1. FeY₂C₂ [C2/m, No. 12], V(C)× defect (next to 1 Fe), 30-atom supercell, elemental reference states: PET-OMat-S (machine-learned potential) energy of formation 1.2 eV
2. Nb2VSi2 [P4/mbm], neutral C interstitial, 30-atom cell, from the pure elements: DFT-PBEsol energy of formation -0.1 eV
3. KCsSiH₆ [F-43m, No. 216], Kᵢ× defect, 72-atom supercell, elemental reference states: DFT-HSE06 (remark: doubtful: it includes the strain energy of another functional's geometry) energy of formation 1.1 eV
4. FeNiSb6 [C2/m], neutral Sb vacancy (site 3 of 4), 32-atom cell, from the pure elements: SG4 (remark: doubtful: it includes the strain energy of another functional's geometry) energy of formation 3.2 eV
5. InPtCe [P-62m, No. 189], In(Pt)× defect (next to 6 Ce and 3 In), 27-atom supercell, elemental reference states: DFT (LDA) (remark: doubtful: it includes the strain energy of another functional's geometry) energy of formation 1.9 eV
6. AlIn₂Sc₃N₆ [P2/m, No. 10], V(N)× defect (next to 2 In and 4 Sc), 24-atom supercell, elemental reference states: DFT (LDA) (remark: doubtful: it includes the strain energy of another functional's geometry) energy of formation 3.3 eV
7. Ag₃GeS₄ [I-42m, No. 121], Heᵢ× defect, 32-atom supercell, elemental reference states: DFT-r2SCAN energy of formation 0.6 eV
8. InZn₂LaMg [I-4m2, No. 119], La(In)× defect, 25-atom supercell, elemental reference states: rMS-RPBEl (remark: doubtful: it includes the strain energy of another functional's geometry) energy of formation 1.9 eV
9. MoHfGe [P31m, No. 157], V(Ge)× defect (next to 3 Hf and 6 Mo), 27-atom supercell, elemental reference states: DFT-r2SCAN energy of formation 3.0 eV
10. Ga₄In₂P₃As₃ [P-4m2, No. 115], Pᵢ× defect, 24-atom supercell, elemental reference states: DFT-PBEsol energy of formation 2.6 eV
11. Sb₃Te₂S [P-3m1, No. 164], Bᵢ× defect, 48-atom supercell, elemental reference states: HSE06+D3(BJ) (remark: doubtful: it includes the strain energy of another functional's geometry) energy of formation 2.2 eV
12. Ru₂O₅ [C2/m, No. 12], V(O)× defect (site 2 of 3), O-rich limit, 28-atom supercell: DFT-r2SCAN energy of formation 2.9 eV